Calculated properties

compound & method & result \\
\hline
C for Si in plane 2 (site 1, with 2 Ge and 2 Si as neighbours) at a contact of amorphous Ti0.50(Si,Ge)0.50 on Si0.5Ge0.5, sample 17 & HSE06 + spin-orbit coupling & segregation energy ΔE_seg vs. bulk -0.36 eV; change in electron Schottky barrier height 0.03 eV \\
Si hopping at a roughened (001) Si/SiO₂ boundary (path Si⁰→Si³⁺→O, entry 25, r(Si-Si) = 2.37 Å, θ(Si-O-Si) = 141°) & HSE06 (CP2K, on relaxed structures, arrangements: 3) & formation energy referenced to the atom in crystalline Si 3.47 eV \\
Al-for-Si substitution at plane 4, site 3 (4-fold coordinated by Si) in wide sample 3 of the a-Ti₀.₅₀Si₀.₅₀-on-Si contact & r2SCAN (VASP, relaxed) & segregation energy ΔE_seg vs. bulk -0.88 eV; change in electron Schottky barrier height 0.246 eV; dopant-induced volume change 1.64 Å3 \\
(20-21) GB in Ru with interstitial O at site 1 and with C and S substituting for Ru at the expanded and compressed sites, respectively & LDA (CP2K, on a learned potential's structure) & specific resistance AR 1.018 fΩ m² \\
C-for-Si substitution in layer 1 of a-Ti₀.₅₀Si₀.₅₀/Si interface sample 4 (site 1, NN: 1 Ti + 4 Si) & r²SCAN & dopant-induced volume change -7.05 Å3; residual energy (dopant removed) 2e-05 eV; residual volume change after dopant removal (absolute value) 0.12 Å3 \\
grain boundary on the (10-13) plane in Ru & r2SCAN (our DFT code, on a learned potential's structure) & specific resistance AR 0.316 fΩ m² \\
O migration along the O–Si⁴⁺–O path at the Si(110)/SiO₂ interface (model B, around site 23, Si–O–Si angles 139° and 128°) & HSE06 & formation energy referenced to the atom in crystalline Si 4.46 eV; total-energy change for the migration step -0.250 eV; hopping barrier 1.74 eV \\
S substituting for Si in plane 2 (site 1, 4 Si neighbors) at the a-Ti₀.₅₀Si₀.₅₀/Si interface, sample 14 & r2SCAN (VASP, unrelaxed) & segregation energy ΔE_seg vs. bulk -1.39 eV; change in electron Schottky barrier height -0.300 eV \\